Calculated properties

LaNd2SnO [P4/mmm], -1% biaxial strain in the (001) plane by HSE06 (remark: doubtful) -> average DOS within approximately ±0.2 eV of the Fermi level 0.661 states/eV per atom, ΔE vs. the undeformed cell 0.486 meV atom⁻¹
AgNiB2F8 [P-3m1] by r2SCAN -> unit cell dimension a 5.135 Å, c lattice constant 7.003 Å, calculated density 3.532 g/cm3, avg. NN distance r_NN 1.571 Å
UNaO3 [Pm-3m] by TASK -> magnetization M 0.20 Bohr magnetons per atom
C2H6Cl5TaTe [Cmc21], at 2 GPa by r²SCAN+D3(BJ) -> hole effective mass m_h* harmonically averaged over directions 1.411 m_0
Cd3MgSeTe3 [R3m] by BLYP -> hole effective mass m_h* harmonically averaged over directions 0.214 m_0
CoIr2Ta [Amm2] by PBEsol (remark: without LO-TO splitting) -> highest phonon wavenumber at q = 0 (without LO–TO splitting) 247 cm^-1
Rb5CuBiAs [R3m] by HSE06 -> calculated density 4.101 g/cm3, avg. NN distance r_NN 3.189 Å, unit cell dimension a 6.165 Å, c lattice constant 28.59 Å, d_avg (As site to first-shell neighbours) 2.304 Å
GaMg2O4 [I4/mmm] by PBEsol -> formation enthalpy -1.82 eV/atom
Sc4AsSe3 [I4/mmm] by r2SCAN -> average DOS within approximately ±0.2 eV of the Fermi level 0.485 states/eV per atom, VRH shear modulus G 51.14 GPa, Young's modulus E in the Hill approximation 128.3 GPa, single-crystal elastic constant C11 208.2 GPa, single-crystal elastic constant C12 31.81 GPa, single-crystal elastic constant C13 31.27 GPa
HfLi2F6 [P-31m], pressurized to 9 GPa by r2SCAN -> minimum optical phonon frequency ω_min at the Γ point (imaginary modes negative) 140.0 cm^-1, mean high-frequency relative permittivity 2.311, long-wavelength index of refraction (isotropic average) 1.520, signed birefringence (n_ε − n_ω) 0.002
Mg2Cd8S6TeSe3 [Pm], at 4 GPa by HSEsol -> calculated minimum direct band gap 1.714 eV
MnCoGe [Pnma], +2.25% shear strain between [100] and [001] by r2SCAN -> magnetization M 1.32 Bohr magnetons per atom [lab value: unstrained MnCoGe (TiNiSi type, Pnma): saturation moment per atom 1.38 μB]
C5H8F4N2O [C2/c] by HSE06+BSE -> binding energy E_b of the lowest-energy direct exciton 3.218 eV, refractive index at 589 nm including excitonic effects 1.615
Al5RhNiCo2Ru [Amm2] by SOGGA -> magnetization M 0.02 Bohr magnetons per atom
Co2B [I4/mcm], FM state by LDA (remark: doubtful: it includes the strain energy of another functional's geometry) -> formation enthalpy -0.38 eV/atom
CuRuF6 [P-31c], keeping the RuAgF6 lattice by r²SCANh -> maximum local spin moment 1.743 μ_B
BaCu2Se4 [I41/a] by r2SCAN -> calculated density 5.179 g/cm3, avg. NN distance r_NN 2.481 Å, unit cell dimension a 8.139 Å, c lattice constant 11.24 Å, mean distance between the selenium site and the 2 closest atoms 2.391 Å
C10H8Br2Cl2N2Pd [P-1] by LDA -> calculated bandgap 2.22 eV
FeMn5 [Cm], under biaxial strain of -1.6% in the (100) plane by r2SCAN -> maximum distance from Mn to its first-shell neighbors 2.480 Å, ε_⊥ (normal to the (100) plane) 1.375 %
Ni2GdP2 [I4/mmm], ε_[100] = +1.6%, uniaxial by PBEsol+DMFT -> largest long-lived d-shell local moment in the paramagnetic state 0.018 μ_B, instantaneous d-shell moment (maximum over sites) 0.968 μ_B, mass enhancement factor 1.146
Ba6SnO8 [Fm-3m] by r²SCANh -> calculated bandgap 2.61 eV
Ru4ZrMg2Ge [P4/mmm] by HSE06 (remark: without LO-TO splitting) -> highest phonon wavenumber at q = 0 (without LO–TO splitting) 353 cm^-1
Ni3CoGeSi3 [R3], under biaxial strain of -3% in the (0001) plane by r²SCAN+rVV10 -> average DOS within approximately ±0.2 eV of the Fermi level 0.332 states/eV per atom, ΔE vs. the undeformed cell 22.05 meV atom⁻¹, average in-plane stress (tensile positive) -10.87 GPa
Zn6Mg2Cs2As3P3 [Fmm2], Fmm2 configuration, 47% heteroatomic pairs by PBEsol -> total energy with respect to the C2 configuration with 73% unlike-atom pairs 2.871 meV atom⁻¹
ordered Ge1.5Si0.5C [Imm2], pressurized to 5 GPa by r2SCAN -> average DOS within approximately ±0.2 eV of the Fermi level 0.221 states/eV per atom
Pd3Pb4 [R-3m] by r2SCAN -> calculated density 11.54 g/cm3, avg. NN distance r_NN 2.809 Å, unit cell dimension a 4.433 Å, c lattice constant 29.14 Å, d_avg (Pb site to first-shell neighbours) 2.965 Å
ZrV3S8 [R-3m] by LDA (remark: doubtful: it includes the strain energy of another functional's geometry) -> formation enthalpy -1.22 eV/atom
AgZrGe2 [P4/nmm], keeping the ZrCuGe2 lattice by PBEsol -> calculated bandgap 0.00 eV
VZr2HfTe8 [P2/m] by r²SCAN+D3(BJ) -> magnetization M 0.12 Bohr magnetons per atom
CoCu2Pt2Pd4 [Imm2] by EAM (force field) (remark: without LO-TO splitting) -> highest phonon wavenumber at q = 0 (without LO–TO splitting) 224 cm^-1
PtCo2Fe5 [R3m], under biaxial strain of +3% in the (0001) plane by CHGNet 0.3.0 (machine-learned potential) -> volume per atom 12.6 Å^3/atom
Cu2In3Sn2 [C2/m] by optB88-vdW -> average DOS within approximately ±0.2 eV of the Fermi level 0.422 states/eV per atom